compound & symmetry & theory & permittivity at 633 nm (ε1) & permittivity at 633 nm (ε2) \\
\hline
Ti$_{2}$Ir$_{9}$Zn & P4/mmm, No. 123 & r2SCAN meta-GGA & 7.5 & 33 \\